{"formula": "hexagonal Ca₆RhGa₂", "sg": "P6̄2m", "xc": "r2SCAN meta-GGA", "interband imaginary permittivity ε″ at 0.5 eV": 61, "interband imaginary permittivity ε″ at 0.75 eV": 45, "interband imaginary permittivity ε″ at 1 eV": 34, "interband imaginary permittivity ε″ at 1.25 eV": 25, "interband imaginary permittivity ε″ at 1.5 eV": 30, "interband imaginary permittivity ε″ at 2 eV": 13}
{"formula": "monoclinic LaMg₁₁Rh", "sg": "C2/m", "xc": "r2SCAN meta-GGA", "interband imaginary permittivity ε″ at 3 eV": 11, "interband imaginary permittivity ε″ at 5 eV": 2.4}
{"formula": "tetragonal Ti₂TaNb", "sg": "P4/mmm", "xc": "r2SCAN meta-GGA", "interband imaginary permittivity ε″ at 3 eV": 18, "interband imaginary permittivity ε″ at 5 eV": 15}
{"formula": "tetragonal Ba₂Au₄Ga₃Sb", "sg": "P4̄m2", "xc": "r2SCAN meta-GGA", "interband imaginary permittivity ε″ at 0.5 eV": 77, "interband imaginary permittivity ε″ at 0.75 eV": 45, "interband imaginary permittivity ε″ at 1 eV": 37, "interband imaginary permittivity ε″ at 1.25 eV": 27, "interband imaginary permittivity ε″ at 1.5 eV": 25, "interband imaginary permittivity ε″ at 2 eV": 20}
{"formula": "monoclinic BiSc₆Se₃S₂", "sg": "C2/m", "xc": "r2SCAN meta-GGA", "interband imaginary permittivity ε″ at 0.5 eV": 54, "interband imaginary permittivity ε″ at 0.75 eV": 49, "interband imaginary permittivity ε″ at 1 eV": 23, "interband imaginary permittivity ε″ at 1.25 eV": 13, "interband imaginary permittivity ε″ at 1.5 eV": 11, "interband imaginary permittivity ε″ at 2 eV": 6.2}
{"formula": "orthorhombic Pd₂PtSe₄", "sg": "Imma", "xc": "r2SCAN meta-GGA", "interband imaginary permittivity ε″ at 3 eV": 11, "interband imaginary permittivity ε″ at 5 eV": 4.7}
{"formula": "Ti5PtZn2", "sg": "I4/mmm", "xc": "r2SCAN meta-GGA", "interband imaginary permittivity ε″ at 0.5 eV": 90, "interband imaginary permittivity ε″ at 0.75 eV": 57, "interband imaginary permittivity ε″ at 1 eV": 49, "interband imaginary permittivity ε″ at 1.25 eV": 36, "interband imaginary permittivity ε″ at 1.5 eV": 25, "interband imaginary permittivity ε″ at 2 eV": 17}
{"formula": "rhombohedral Ba₂RhPt", "sg": "R3m", "xc": "r2SCAN+rVV10", "interband imaginary permittivity ε″ at 3 eV": 8.7, "interband imaginary permittivity ε″ at 5 eV": 4.3}
{"formula": "BaSr2BiN", "sg": "P4/mmm", "xc": "r2SCAN+rVV10", "interband imaginary permittivity ε″ at 0.5 eV": 0.98, "interband imaginary permittivity ε″ at 0.75 eV": 1.0, "interband imaginary permittivity ε″ at 1 eV": 1.1, "interband imaginary permittivity ε″ at 1.25 eV": 2.4, "interband imaginary permittivity ε″ at 1.5 eV": 4.0, "interband imaginary permittivity ε″ at 2 eV": 6.1}
{"formula": "monoclinic Ti₄IrAl", "sg": "C2/m", "xc": "r2SCAN meta-GGA", "interband imaginary permittivity ε″ at 3 eV": 17, "interband imaginary permittivity ε″ at 5 eV": 9.6}
{"formula": "rhombohedral Ca₂LaMg₂In₂", "sg": "R3̄m", "xc": "r2SCAN meta-GGA", "interband imaginary permittivity ε″ at 3 eV": 10, "interband imaginary permittivity ε″ at 5 eV": 4.4}
{"formula": "tetragonal Ba₂Zn₄InSi₃", "sg": "P4̄m2", "xc": "r2SCAN meta-GGA", "interband imaginary permittivity ε″ at 0.5 eV": 31, "interband imaginary permittivity ε″ at 0.75 eV": 19, "interband imaginary permittivity ε″ at 1 eV": 19, "interband imaginary permittivity ε″ at 1.25 eV": 16, "interband imaginary permittivity ε″ at 1.5 eV": 14, "interband imaginary permittivity ε″ at 2 eV": 19}